DFT results

We ran RPBE on Mo₄SiB₂ (010) (#65) and found that its DFT-RPBE adsorption energy E_ads of O is -0.56 eV.

We ran RPBE on InTaSe₂ (0001) (#187) and found that its DFT-RPBE adsorption energy E_ads of O is 0.20 eV, its DFT-RPBE CO adsorption energy is -0.01 eV and its RPBE adsorption energy of O relative to that of CO is 0.22 eV.

We ran RPBE on LaPd₅Si (112) (#123) and found that its DFT-RPBE adsorption energy E_ads of O is 0.02 eV, its DFT-RPBE CO adsorption energy is -1.27 eV and its RPBE adsorption energy of O relative to that of CO is 1.29 eV.

We ran RPBE on Pd₆Au₃In (0001) (#166) and found that its DFT-RPBE adsorption energy E_ads of O is 1.54 eV, its DFT-RPBE OH adsorption energy is 0.97 eV and its RPBE adsorption energy of O relative to that of OH is 0.57 eV.

We ran RPBE on Fe₁₃Ir₃ (110) (#123) and found that its DFT-RPBE adsorption energy E_ads of O is -0.80 eV, its DFT-RPBE adsorption energy E_ads of N is -0.90 eV and its DFT-RPBE ΔΔE_ads(N − O) is -0.10 eV.

We ran RPBE on ScTaN (001) (#129) (slab: large) and found that its DFT-RPBE adsorption energy E_ads of O is 0.92 eV.

When PtZn₃ (111) (#221) (slab: large) is calculated with RPBE (remark: relaxed again to a volume 8% larger than its try's), the DFT-RPBE adsorption energy E_ads of O is 0.40 eV, the DFT-RPBE CO adsorption energy is -0.70 eV and the RPBE adsorption energy of O relative to that of CO is 1.10 eV.

When Pt₂Se₃ (0001) (#166) is calculated with RPBE, the DFT-RPBE adsorption energy E_ads of O is 2.45 eV, the DFT-RPBE OOH adsorption energy is 5.13 eV and the RPBE adsorption energy of O relative to that of OOH is -2.69 eV.

When Fe₂Pd₇ (310) (#12) is calculated with RPBE, the DFT-RPBE adsorption energy E_ads of O is 0.84 eV.

When Pt₃Au₂Hg₂Cd₄ (010) (#65) is calculated with RPBE, the DFT-RPBE adsorption energy E_ads of O is 2.39 eV, the DFT-RPBE OOH adsorption energy is 4.14 eV and the RPBE adsorption energy of O relative to that of OOH is -1.74 eV.

When In₈Bi (301) (#139) is calculated with RPBE (remark: relaxed again to a c axis 7% longer than its try's), the DFT-RPBE adsorption energy E_ads of O is 0.76 eV, the DFT-RPBE CO adsorption energy is -0.01 eV and the RPBE adsorption energy of O relative to that of CO is 0.77 eV.

When YCu₆Au₆ (001) (#71) is calculated with RPBE, the DFT-RPBE adsorption energy E_ads of O is 0.68 eV, the DFT-RPBE CO adsorption energy is -0.47 eV and the RPBE adsorption energy of O relative to that of CO is 1.15 eV.

We ran RPBE on LiNi₅Sn₃ (10-10) (#182) and found that its DFT-RPBE adsorption energy E_ads of O is 0.49 eV, its DFT-RPBE CO adsorption energy is -1.24 eV and its RPBE adsorption energy of O relative to that of CO is 1.72 eV.

When CoNi (0001) (#166) (slab: large) is calculated with RPBE, the DFT-RPBE adsorption energy E_ads of O is 0.43 eV.

We ran RPBE on the (112) surface of MnIrGa2 (I4/mmm) (slab: large) and found that its DFT-RPBE adsorption energy E_ads of O is 0.02 eV.

We ran RPBE on ZrAu₄Al₂ (110) (#139) (slab: large) and found that its DFT-RPBE adsorption energy E_ads of O is -0.87 eV.

We ran RPBE on La₂TbAu₂As₄ (001) (#12) and found that its DFT-RPBE adsorption energy E_ads of O is -0.46 eV, its DFT-RPBE OH adsorption energy is 0.74 eV and its RPBE adsorption energy of O relative to that of OH is -1.20 eV.

When Ba₂Pd₃Ag₁₄ (10-11) (#166) is calculated with RPBE, the DFT-RPBE adsorption energy E_ads of O is 0.67 eV, the DFT-RPBE CO adsorption energy is -1.11 eV and the RPBE adsorption energy of O relative to that of CO is 1.78 eV.

When the (-111) surface of Pt12AlSn11Te12 (P1) (slab: large) is calculated with RPBE, the DFT-RPBE adsorption energy E_ads of O is 0.74 eV, the DFT-RPBE CO adsorption energy is -0.73 eV and the RPBE adsorption energy of O relative to that of CO is 1.47 eV.

When HoNi₂B₂ (11-1) (#15) is calculated with RPBE, the DFT-RPBE adsorption energy E_ads of O is -1.31 eV, the DFT-RPBE adsorption energy E_ads of C is 1.84 eV and the DFT-RPBE ΔΔE_ads(C − O) is 3.15 eV.

When the (001) surface of Fe2RhPt2Al (P2/m) (slab: large) is calculated with RPBE, the DFT-RPBE adsorption energy E_ads of O is 0.23 eV.

When NbNi₃ (#194) is calculated with RPBE, the DFT-RPBE adsorption energy E_ads of O is -0.70 eV.

When FeNi₂ (001) (#10) (slab: large) is calculated with RPBE, the DFT-RPBE adsorption energy E_ads of O is 0.33 eV.

When Mn₃Rh₄Pd₂Ga₂Ge (001) (#11) (slab: large) is calculated with RPBE, the DFT-RPBE adsorption energy E_ads of O is 0.89 eV, the DFT-RPBE CO adsorption energy is -0.79 eV and the RPBE adsorption energy of O relative to that of CO is 1.68 eV.

We ran RPBE on Ti₇WN₈ (100) (#225) (slab: large) and found that its DFT-RPBE adsorption energy E_ads of O is -1.00 eV.

When Pd₆Sn₂Si (10-10) (#189) is calculated with RPBE, the DFT-RPBE adsorption energy E_ads of O is 1.40 eV, the DFT-RPBE CO adsorption energy is -0.85 eV and the RPBE adsorption energy of O relative to that of CO is 2.25 eV.

We ran RPBE on the (001) surface of Pd7SnSi2 (I4/mmm) and found that its DFT-RPBE adsorption energy E_ads of O is 1.27 eV, its DFT-RPBE CO adsorption energy is -0.95 eV and its RPBE adsorption energy of O relative to that of CO is 2.22 eV.